First-principles data

At the HSE06 on r²SCAN+rVV10 geometries level, AlN in the flat-layer P6_3/mmc-type hexagonal structure (planarity imposed), 16.7% of cation sites occupied by La (on a wurtzite-phase (0001) template at 0% epitaxial strain, single quasirandom Al40La8N48 supercell) (remark: not checked against measurements) shows a total energy relative to the wurtzite-structure film of 431.6 meV per formula unit.

According to r²SCAN+rVV10, the reaction O-H* + SiMe3(NEt2) → O-SiMe3* + HNEt2 (first ligand exchange) on OH-terminated amorphous SiO2 (4.1 OH/nm²) (1.45 nm² surface cell) (remark: this method missed its lab check on barriers; a higher saddle may lie on the way; one patch of a glass that a learned potential made; the reference surface relaxed to a lower form; the saddle covers only a later part of the step) has an activation barrier relative to the start of the reaction pathway of 0.61 eV, a transition-state energy relative to the separated reactants of -0.66 eV, a reverse activation energy from the adsorbed products of 0.91 eV and an overall energy barrier including desorption (largest rise from any state to a later one) of 0.61 eV.

According to r²SCAN on r²SCAN+rVV10 geometries, a free-standing (001) film of 6 cation layers cut from monoclinic (P21/c) HfO2 (with 4 H2O taken up on each face per 26 Å² cell) (remark: the same calculation in r2SCAN+rVV10 missed its lab check) has a surface energy per unit area (mean of both faces, relative to the crystal and free H2O at 0 K) of -0.95 J m⁻² and an average adsorption energy E_ads per H2O molecule, referenced to the clean slab (negative if favourable) of -1.116 eV.

At the r²SCAN+rVV10 level, polar orthorhombic (Pca21) Hf0.5Zr0.5O2 with Y on 3.12% of the cation sites and Ta on 3.12% of the cation sites (stress-free, one quasi-random Hf15Zr15YTaO64 cell, uniform polarization reversal with oxygen crossing the cation planes, through Pbcm) (remark: not checked against measurements) shows a ferroelectric switching barrier of 147.3 meV per formula unit, an energy of the polarization-reversed state with respect to the starting state, for a fixed dopant arrangement of 0.6 meV per formula unit and a half of the polarisation reversal 2P_s along the c-axis of 67.5 μC cm⁻².

According to HSE06 + one-dimensional multiphonon theory, silicon-site sulfur in zincblende Si0.5Ge0.5 (atomically ordered alloy, net magnetization 1 μB/cell (q = +1), 0 μB/cell (q = 0)) (remark: from an extrapolated curve; other routes probably dominate; such values missed their lab check badly, and real capture can be far faster) has an electron trapping cross-section at room temperature, direct multiphonon mechanism, trap charge +1 before capture of 3.7e-19 cm², an electron trapping cross-section at 150 K, direct multiphonon mechanism, trap charge +1 before capture of 6.2e-20 cm², an electron trapping cross-section at 450 K, direct multiphonon mechanism, trap charge +1 before capture of 1.8e-18 cm², a Cn (300 K, direct multiphonon capture, defect charge q = +1 before capture) of 7.5e-12 cm³/s and an apparent activation energy for thermally activated electron capture, from σn(T) near 300 K, capture at charge +1 of 0.09 eV.

According to B2GP-PLYP-D3(BJ)//ωB97X-D3(BJ), the gas-phase dissociative ionization e⁻ + MnCp(NH2) → Mn(NH2)⁺ + Cp + 2 e⁻ (remark: not checked against measurements) has a thermochemical threshold at 0 K of 10.47 eV.

According to r²SCAN + T-matrix and Boltzmann transport, oxygen-site nitrogen in indium gallium zinc oxide (space group R3m, No. 160) (ordered crystal model, O site in a 3 Ga/1 Zn coordination shell, defect charge q = -1, N_def = 1×10^20 cm^-3, phonon-electron scattering omitted) (remark: this method missed its lab check on dopants that give free carriers; the defect's scattering is probably a little low; the real, disordered material conducts heat much less well) has an average rate of phonon scattering by defects at 0.5 THz from bond-stiffness changes alone of 0.0046 ns⁻¹, an average rate of phonon scattering by defects at 1 THz from bond-stiffness changes alone of 0.068 ns⁻¹, an average rate of phonon scattering by defects at 1.5 THz from bond-stiffness changes alone of 0.35 ns⁻¹, an average rate of phonon scattering by defects at 2 THz from bond-stiffness changes alone of 1.7 ns⁻¹, an average rate of phonon scattering by defects at 3 THz from bond-stiffness changes alone of 16 ns⁻¹ and an average rate of phonon scattering by defects at 4 THz from bond-stiffness changes alone of 13 ns⁻¹.

According to scalar-relativistic r²SCAN, the isolated neutral Ge–Zr diatomic system (lowest state identified, spin-unrestricted SCF) has a mean-square total spin ⟨S²⟩ at a distance of 0.7 Å of 2.01, a mean-square total spin ⟨S²⟩ at a distance of 0.8 Å of 2.01, a mean-square total spin ⟨S²⟩ at a distance of 0.9 Å of 2.01, a mean-square total spin ⟨S²⟩ at a distance of 1 Å of 2.01, a mean-square total spin ⟨S²⟩ at a distance of 1.1 Å of 2.01 and a mean-square total spin ⟨S²⟩ at a distance of 1.2 Å of 2.01.

According to ωB97M-V/C-PCM//B3LYP-D4, aqueous Ge–Ge bond scission in the Ge model cluster Ge(GeH3)(OH)2–GeH3 by HCl (with 3 extra waters treated explicitly, 1 mol L⁻¹ preassembled etchant, direct pathway involving no adduct) (remark: this method missed its lab check; ωB97M-V's barriers for Ge and SiGe are far above those from measured etch rates) has a largest free energy barrier at 25 °C measured from the reactants or any preceding on- or off-pathway minimum of 136.9 kJ mol⁻¹ and a log10 of the pseudo-first-order Eyring rate constant per bond in s⁻¹ at 25 °C and 1 mol/L preassociated etchant of -11.2.

At the optB88-vdW//rev-vdW-DF2 level, the reaction Mo((CH3)3CN)2Cl2* + BH2* → Mo((CH3)3CN)2Cl* + BH2Cl* on Mo(110) (remark: this method puts whole depositions too far uphill) shows a ΔrE for separately adsorbed species of 0.82 eV.

At the transition-state theory on r²SCAN+rVV10 level, H2O adsorbed on a full inhibitor layer of aniline (bound by aniline + OH* → C6H6N* + H2O; 2.7 per nm²) on a-TiO2 with a surface OH coverage of 4.1 per nm² (1.46 nm² supercell) (remark: this method missed its lab check on layers' densities and losses; one patch of a glass that a learned potential made) shows an Arrhenius activation energy for molecular desorption (250 °C) of 0.63 eV, a lg(A/s⁻¹) for desorption of the undissociated molecule, T = 250 °C of 16.2, a log10 of the molecular desorption rate constant in s⁻¹ at 150 °C of 8.6, a log10 of the molecular desorption rate constant in s⁻¹ at 250 °C of 10.1, a log10 of the molecular desorption rate constant in s⁻¹ at 350 °C of 11.0 and a log10 of the molecular desorption rate constant in s⁻¹ at 450 °C of 11.7.

At the transition-state theory with Eckart tunneling on ωB97M-V//ωB97X-D3(BJ) level, the gas-phase oxidative-addition pathway from Ru(CO)4 + CH3CH2I to Ru(C2H5)I(CO)4 (remark: this method missed its lab check on rates; may be far slower at low pressure; backside and radical paths weren't searched) shows a log10 of the reaction efficiency k/k_coll at 100 °C in the high-pressure limit of -14.4, a log10 of the reaction efficiency k/k_coll at 200 °C in the high-pressure limit of -12.6, a log10 of the reaction efficiency k/k_coll at 300 °C in the high-pressure limit of -11.5 and a log10 of the reaction efficiency k/k_coll at 400 °C in the high-pressure limit of -10.6.

At the rev-vdW-DF2 level, Al(C2H5)3 adsorbed on Al/Ni-terminated NiAl(110) precovered with 6.4 Cl per nm² (0.94 nm² cell) (remark: this method missed its lab check on clean surfaces; the layer rearranges into a higher form than its reference, and a lower one may exist; it may split as it lands; the search may have missed a lower arrangement of the layer; it binds differently on the clean surface) shows a change in adsorption energy relative to the clean surface (positive = weaker binding) of 0.43 eV.

According to harmonic transition-state theory on rev-vdW-DF2, the splitting of surface-bound MoOCl into surface-bound MoCl and one oxygen adatom on the (001) face of beta-Mo2N terminated by molybdenum and nitrogen (remark: this method missed its lab check on barriers) has a log10 of the forward rate constant in s⁻¹ at 200 °C of -5.5, a log10 of the forward rate constant in s⁻¹ at 300 °C of -2.2, a log10 of the forward rate constant in s⁻¹ at 400 °C of 0.1 and a log10 of the backward rate constant in site⁻¹ s⁻¹ at 300 °C and unit coverages of 7.7.

According to HISS, an N vacancy in the near-interface region of Si3N4 on polar-face Al0.25Ga0.75N (1.4 Å into the Al0.25Ga0.75N from interface 1, the metal face, (0001), of Al0.25Ga0.75N against Si3N4, total charge +2, reaction: H in the N vacancy → the vacancy + H on a nearby anion) (remark: one path at one site in one model; not checked against measurements) has a barrier for the forward reaction of 2.61 eV.

According to HISS, an O vacancy near the interface of a HfO2 and SiO2 bilayer on Si(110), HfO2 outermost (in a-HfO2, 0.9 Å from interface 2, the first SiO2–HfO2 interface, 3-fold Hf-coordinated site) (remark: one site in one model; shallow levels aren't counted; a lower structure may be missing) has a charge state of lowest formation energy with EF at the silicon valence band edge of 2 e and a q at EF = E_CBM of Si of 0.00 e.

According to r²SCAN+rVV10, methanesulfonic acid adsorbed on clean TiN(100) (1.16 nm² supercell) (remark: not checked against measurements) has a non-dissociative adsorption energy (negative if bound) of -0.97 eV.

At the harmonic transition-state theory on RPBE//rev-vdW-DF2 level, the surface reaction Ta(NH)Cl4(ads) + H(ads) → Ta(NH)Cl3(ads) + HCl(ads) on N-terminated ε-TaN(10-11) (remark: a bond is so stretched that an adsorbate may be little more than its pieces; the barrier may be far too high, as the path may not begin at the reactant's lowest pose; only an estimate, as no saddle converged; a reactant or product has no intact minimum) shows a base-10 logarithm of the per-site forward rate constant in s⁻¹ at 200 °C and unit coverages of -11.6, a base-10 logarithm of the per-site forward rate constant in s⁻¹ at 300 °C and unit coverages of -7.3 and a base-10 logarithm of the per-site forward rate constant in s⁻¹ at 400 °C and unit coverages of -4.3.

At the PBEsol ΔSCF on r²SCAN geometries level, the complex formed by aluminum-site carbon and aluminum-site silicon in corundum (aluminum oxide) (charge +2, atom: C with 3 O at 1.30 Å, part of the defect) (remark: such values missed their lab check; less sure, as charge may have moved towards the hole) shows a C 1s XPS chemical shift vs. C on the Al site (q = +1) of 0.35 eV.

According to ωB97X-D3(BJ), gaseous Sb(NH2)2 (name: diamidoantimony) has a net atomic charge of antimony in the Hirshfeld scheme of 0.27 e, a Hirshfeld partial charge of each amido group of -0.13 e, a net Hirshfeld spin population at the Sb site of 0.82 and a ρ_spin(Hirshfeld) per NH₂ ligand of 0.09.

At the r²SCAN+rVV10 on rescaled PBEsol geometries level, a scandium trialuminide(132) slab (L12 structure, unreconstructed, vicinal to (111), lowest-energy edge termination in PBEsol at midway chemical potentials, whose least coordinated atom is Sc with 6 neighbours, with 0.33 more Sc atoms per period than the crystal and its terraces would have) (remark: not checked against measurements) shows a work function of 3.59 eV.

At the HSE06 on r²SCAN geometries level, zinc-blende SiC (3C, F-43m) with 3.7% Te substitution on the C sublattice (1.8×10²¹ dopants/cm³) (periodically repeated neutral dopants, lattice constants fixed at the undoped r2SCAN values, no SOC) (remark: not checked against measurements) shows a host-core-aligned shift of the valence band maximum (VBM) with doping of 0.223 eV, an unfolded spectral weight of the valence band maximum of 67 %, a VBM weight on Te of 24 %, a conduction-band shift ΔEc relative to the undoped crystal, aligned at the host cores of -0.438 eV, a conduction-band-edge spectral weight after doping of 92 % and a Te-projected weight of the conduction-band edge of 4.9 %.

At the scalar-relativistic Hartree-Fock level, the isolated neutral Cu–Xe diatomic system (lowest electronic state found, relative to the separated-atom limit) (remark: not checked against measurements) shows an interaction energy at a separation of 1.3 Å of 45.05 eV, an interaction energy at a separation of 1.4 Å of 30.14 eV, an interaction energy at a separation of 1.5 Å of 20.38 eV, an interaction energy at a separation of 1.6 Å of 13.90 eV, an interaction energy at a separation of 1.8 Å of 6.647 eV and an interaction energy at a separation of 2 Å of 3.383 eV.

At the optB88-vdW//rev-vdW-DF2 level, the reaction CH2NH2* → CHNH2* + H* on Si-terminated NiSi2(111) (remark: not checked against measurements) shows a ΔrE for separately adsorbed species of 0.63 eV.

According to r²SCAN+rVV10, one Ti atom on free-standing graphene with a Stone-Wales defect (at the energy maximum along the penetration reaction coordinate) has an atom-to-midplane distance of the sheet of 0.75 Å, a QTAIM charge of Ti of 1.70 e, an atomic moment of titanium by Hirshfeld analysis of 0.29 μ_B, a net spin magnetization of 0 μ_B, a shortest Ti-C distance of 1.93 Å and an energy penalty for distorting the sheet of 8.15 eV.

According to transition-state theory on r²SCAN+rVV10 (no better than guessing on published processes), the initial uptake of (diisopropylamino)silane after the inhibitor aniline (100 Pa; a full layer wherever it stays) on bare Mo(110) as against amorphous SiO2 with 4.1 × 10¹⁴ OH/cm² (at 10 Pa precursor) (remark: this method missed its lab check on sticking probabilities; first steps on ideal surfaces, not a film's selectivity; one patch of a glass that a learned potential made; the limits are for a further step that takes 1 s or no time; the reference surface relaxed to a lower form; the slab has a lower form; this approach missed its lab check on selectivity; uptake on Mo(110) is rough) has a lower limit of the common logarithm of the Mo(110)-to-SiO2 uptake-rate ratio at 150 °C of -20.9, a lower limit of the common logarithm of the Mo(110)-to-SiO2 uptake-rate ratio at 250 °C of -17.7, a lower limit of the common logarithm of the Mo(110)-to-SiO2 uptake-rate ratio at 350 °C of -14.8, an upper bound of log_10(r_Mo(110)/r_SiO2), r = uptake rate, at 150 °C of -16.7, an upper bound of log_10(r_Mo(110)/r_SiO2), r = uptake rate, at 250 °C of -14.2 and an upper bound of log_10(r_Mo(110)/r_SiO2), r = uptake rate, at 350 °C of -11.9.

At the r²SCAN+rVV10 level, one Ni atom on a free-standing 1H-MoTe2 sheet with an isolated Mo vacancy (adsorbed state, relaxed) shows a QTAIM charge of Ni of 0.06 e and a shortest Ni-Te distance of 2.49 Å.

At the r²SCAN level, a Ga atom (neighbours O at 1.82, 1.90, 1.99, 2.00 and 2.01 Å; nearest metal Ga at 2.89 Å; 2.43 Å from the defect) at interstitial H (charge +1; as a hydroxyl; nearest metals Ga at 2.4 Å, Ga at 2.5 Å, Ga at 2.6 Å, Ga at 2.6 Å and Ga at 2.7 Å) in Ga2O3 with an amorphous structure (remark: such values missed their lab check; a learned potential made the glass) shows a ⁷¹Ga NMR quadrupolar coupling parameter C_Q of -13.5 MHz and an electric field gradient asymmetry parameter of 0.41.

At the PBE0-D3(BJ)//ωB97X-D3(BJ) level, the gas-phase reaction Hf(CH3O)3Cp + Si(OH)(CH3)(OSiH3)2 → Hf(OSi(CH3)(OSiH3)2)(CH3O)3 + CpH (second reactant: a molecular model of a silanol beside a methyl; surface modeled: a low-k organosilicate) (remark: not checked against measurements) shows a H(products) − H(reactants) at 298 K of -18.0 kJ mol⁻¹.

According to B2GP-PLYP-D3(BJ)//ωB97X-D3(BJ), gaseous RuF2(NH2)⁻ (triplet, anion of: amidodifluororuthenium) (remark: the singlet is spin-contaminated, so the true gap is probably about twice this) has a ΔE_elec(singlet − triplet) of 0.45 eV.

At the LAK on r²SCAN geometries level, an In atom (with a share of the trapped electrons; neighbours O at 2.13, 2.17 and 2.18 Å; nearest metal In at 2.87 Å; 2.81 Å from the defect) at interstitial H (charge -1; as a hydroxyl; nearest metals Zn at 2.5 Å, Ga at 2.5 Å, In at 2.7 Å, In at 2.8 Å and Ga at 3.0 Å) in amorphous indium gallium zinc oxide with an atomic ratio of In:Ga:Zn = 3:2:1 (remark: such values missed their lab check, which had only other elements; a learned potential made the glass; metals trap two of the electrons, and in HSE06 such forms are almost never as stable as charge +1; the sign means little, as η is near 1) shows a quadrupole coupling constant C_Q of ¹¹⁵In of -253 MHz and an electric field gradient asymmetry parameter of 0.82.

At the harmonic transition-state theory on RPBE//rev-vdW-DF2 level, the reaction H2* + O* → OH* + H* on Ru(0001) precovered with 11.8 O per nm² (1.02 nm² cell) shows a log10 of the backward rate constant in site⁻¹ s⁻¹ at 300 °C and unit coverages of -0.7.